Computed values

Calculations on SnGe6Si (P3m1) (at 1.5 GPa) with r2SCAN yield a lowest optical phonon frequency at Γ (imaginary shown as negative) of 44.86 1/cm.